Q: What does GGA-PBEsol give for LaMnSi2 (space group Cmcm)?
A: The near-Fermi-level density of states (DOS, window half-width ≈ 0.2 eV) is 0.443 states/eV per atom, the DOS spin polarization near EF is -21.52 % and the max. atomic spin moment ms is 1.788 Bohr magnetons.
Measurements on LaMnSi2 (Cmcm) find an ordered moment of 2.07 μB (TbFeSi2 type, for Mn, neutron diffraction).

Q: What does GGA-PBEsol give for Cs5RbO6 (space group No. 44)?
A: The mean interatomic distance between rubidium and its 6 nearest neighbouring atoms is 2.889 Å.

Q: What does PET-OMAD-S (machine-learned potential) give for Sc2Al3GaN6 (space group No. 8)?
A: The vt (polycrystal) is 5.660 km/s and the Debye temperature from elastic constants is 879.9 K.

Q: What does GGA-PBEsol give for B20 MnSi(001) surface (6.7 Å film)?
A: The net spin moment is 0.85 μ_B/atom.

Task: estimate the HSE06@PBE result for a 2D sheet of Pb2SnO3 (space group No. 11) (1 layer).
Answer: computed band gap 3.22 eV

Task: estimate the r²SCAN result for CoNiCuAl3 (space group Amm2).
Answer: formation energy from the elements -0.49 eV per atom

Task: estimate the rigid-ion Morse (force field) result for ZrSnO4 (space group No. 14).
Answer: bulk modulus B 255 GPa

Task: estimate the GGA-PBE result for N_O (site 3 of 4) in LaAgHf2O6 (space group No. 31) (1 in 24).
Answer: substitutional energy 4.90 eV

Task: estimate the GGA-PBE result for GeSiSO3 (space group No. 1).
Answer: formation energy from the elements -1.65 eV per atom

Q: What does PBE+D3(BJ) give for a sheet of CdCl2-type NiI2 (space group R-3m) (4 layers) (remark: not the ground state)?
A: The cleavage energy is 0.29 J m⁻².

Q: What does GGA-PBE give for Mg2CdZn2O5 (space group No. 160)?
A: The computed largest gap near EF is 0.609 eV and the computed highest occupied to lowest unoccupied eigenvalue gap is 0.609 eV.

Q: What does GGA-PBE give for Be3ZnSTeSe2(010) surface (space group No. 8) (15.2 Å film)?
A: The E_vac − E_VBM is 5.67 eV.

Task: estimate the LDA result for LaYBi2Se4 (space group No. 123) (remark: doubtful).
Answer: near-Fermi-level density of states (DOS, window half-width ≈ 0.4 eV) 0.583 states/eV per atom

Q: What does GGA-PBE give for Al2NP(11-20) surface (space group No. 160) (5.2 Å film)?
A: The mean nearest-neighbor separation is 1.982 Å, the slab thickness between the outermost nuclei is 4.344 Å and the minimum distance between any two atoms is 1.822 Å.

Task: estimate the r²SCAN result for the (010) surface of SiO2 (space group Pna21) (14.1 Å film).
Answer: E_vac − E_VBM 8.35 eV
Experiment gives SiO2 (amorphous) an ionisation energy of 9.4 eV.

Q: What does r²SCAN give for Ag2CuAl2 (space group No. 71)?
A: The near-Fermi-level density of states (DOS, window half-width ≈ 0.2 eV) is 0.285 states/eV per atom.